DFT results

HSE06 predicts that Cu2In2Te3S (#5) has an energy of mixing from CuInS2 and CuInTe2 in the I-42d structure of 21.90 meV/atom.